First-principles data

According to RPBE ΔSCF on r2SCAN+rVV10 geometries, an O atom (bonded to 2 O, and to Ru of the surface) of intact adsorbed O3 on H/Ru(0001) (1 ML, fcc hollow) (θ = 0.99 nm⁻²) (remark: not checked against measurements; at best metastable, as a reacted form is lower; a bond of the surface opens) has a core-level O 1s binding-energy shift (relative to O bonded to 2 O in gaseous O3, after adding the adsorbate-free surface's work function) of -9.09 eV.
At the HSE06+D3(BJ)//r2SCAN+rVV10 level, a single In adatom on α-cristobalite SiO2(101) with 4.9 F per nm² (unreacted with the surface) (remark: the same calculation in r2SCAN+rVV10 missed its lab check) shows an E_b = E_slab + E_atom − E_slab+atom of 0.41 eV.
According to B2GP-PLYP-D3(BJ)//ωB97X-D3(BJ), the gas-phase dissociation ZnH(OtBu) → Zn(OtBu) + H (remark: not checked against measurements) has a BDE(0 K) of 3.36 eV.
At the LAK on r2SCAN geometries level, an O atom (of a hydroxyl; neighbours Ga at 1.94 Å (which has 4 O), Zn at 1.98 Å (4 O); H at 1.000 Å; 1.0 Å from the defect) at interstitial H (charge -1; as a hydroxyl; nearest metals Ga at 2.3 Å, Zn at 2.4 Å, Zn at 2.7 Å, Ga at 2.8 Å and In at 2.9 Å) in a-InGaZnO₄ at a low density of 5.53 g/cm³ (remark: such values missed their lab check; a learned potential made the glass; metals trap two of the electrons, and in HSE06 such forms are almost never as stable as charge +1) shows a ¹⁷O quadrupole coupling constant (C_Q) of 6.33 MHz and a quadrupolar asymmetry parameter η_Q of 0.30.
At the transition-state theory on ωB97M-V//r2SCAN+rVV10 level, tetrakis(dimethylamido)hafnium adsorbed on a full inhibitor layer of pyrrole (bound by pyrrole + OH* → C4H4N* + H2O; 3.3 per nm²) on amorphous HfO₂ surface with an OH density of 6.7 nm⁻² (1.19 nm² supercell) (remark: not checked against measurements; one patch of a glass that a learned potential made; with estimated vibrations) shows an Arrhenius activation energy E_a,des for desorption of the intact molecule, T = 250 °C of 1.02 eV, a lg(k_des/s⁻¹), molecular desorption, T = 150 °C of 7.0, a lg(k_des/s⁻¹), molecular desorption, T = 250 °C of 9.3 and a lg(k_des/s⁻¹), molecular desorption, T = 350 °C of 10.9.
According to transition-state theory on r2SCAN+rVV10, the reaction MoF6 → MoF5* + F* at a full inhibitor layer of 3-hexyne (bound by hexyne → C6H9* + ½ H2; 2.8 per nm²), less one molecule per cell, on pristine TiN(100) (1.78 nm² supercell, gas pressure 10 Pa) (remark: not checked against measurements; an unconfirmed saddle; its electronic state is in doubt; with estimated vibrations) has an activation energy for reaction out of the adsorbed state from the Arrhenius equation at 400 °C of 0.51 eV, a log10 of the attempt frequency for reaction from the adsorbed state in s⁻¹ at 400 °C of 13.2, a log10 of the surface reaction rate constant relative to the adsorbed state, k in s⁻¹, T = 400 °C of 9.4, a base-10 logarithm of the reverse rate coefficient in s⁻¹ at 400 °C of -5.1 and a log10 of the reaction probability per impingement at T = 400 °C of 0.0.
At the r2SCAN+rVV10 level, the band of the bend of H bonded to two Si (one mode per cell) at the reacting site after the step SiH3* → SiH* + H2(g) (at two bonded surface atoms (Ge-SiH3 and Ge-H)) on otherwise H-saturated Si(110) surface (cell area 1.3 nm²) (remark: the product may have lower forms) shows a contribution of the assigned motion to the band of 78 %.
According to DFT-PBEsol, Ru at the Σ5 (210)[001] symmetric tilt grain boundary in fcc Cu (substituting for Cu, 7.0 solute atoms per nm²) (remark: the functionals differ on the solute's moment) has a m_Ru, magnetic moment of the Ru solute of 0.53 μB.